Within LDA, monoclinic InGaAlN3 (No. 9) (remark: doubtful: it includes the strain energy of another functional's geometry) is found to have an E_f of -0.9 eV/atom. orthorhombic Ta3N5 (No. 63) (+0.8% isotropic strain within the (001) plane) was studied in PBE, where its E_strained − E_unstrained equals 2.407 meV per atom and its average in-plane normal stress (+ tensile, − compressive) equals 3.832 GPa. cubic Cs2AgYCl6 (No. 225) (+2% isotropic strain within the (001) plane) was studied in PBEsol, where its theoretical minimum direct energy gap equals 3.961 eV. cubic SrSnO3 was studied in MACE-MPA-0+D3(BJ) (machine-learned potential), where its E_f equals -2.5 eV/atom. Within LDA, SrIn2As2 (P63/mmc) is found to have a softest optical mode frequency at q = 0 (negative if unstable) of 30.10 cm⁻¹. orthorhombic ordered RuCl2.5Br0.5 (No. 38) (-1.5% isotropic strain within the (001) plane) was studied in rev-vdW-DF2, where its near-Fermi-level density of states (DOS, window half-width ≈ 0.2 eV) equals 0.701 states/eV per atom and its average in-plane normal stress (+ tensile, − compressive) equals -1.264 GPa. Within GW (G0W0 from PBE), tetragonal Ba2ZrTiO6 (No. 99) (starting from the monoclinic Cm structure) is found to have a theoretical minimum direct energy gap of 3.968 eV. Ti2CrN3 (P-3m1) (+2.25% shear strain between [1-100] and [0001]) was studied in r2SCAN, where its avg. NN distance rNN equals 2.086 angstrom, its shortest Ti–neighbor distance in the first coordination shell equals 2.097 angstrom and its longest Ti bond length in the first coordination shell equals 2.165 angstrom.